First-principles data

Q: What does r2SCAN+rVV10 give for VNi2 (I4/mmm)?
A: The density of states within about 0.2 eV of the Fermi energy is 0.612 states/eV per atom and the mean magnitude of the group velocity on the Fermi surface is 2.778 10⁵ m/s.

Q: What does TM give for RhNiCu₃Al₅ (P4mm) (+2% equibiaxial strain in (100))?
A: The density of states within about 0.2 eV of the Fermi energy is 0.308 states/eV per atom.

Task: estimate the rMS-RPBEl result for CoIrPt₂Cu₂ (C2/m).
Answer: density of states within about 0.2 eV of the Fermi energy 0.706 states/eV per atom, near-EF spin polarization -31.22 % and maximum local spin moment 2.091 μB

Task: estimate the HSE06 result for TaIr7 (Fm-3m).
Answer: density of states within about 0.2 eV of the Fermi energy 0.426 states/eV per atom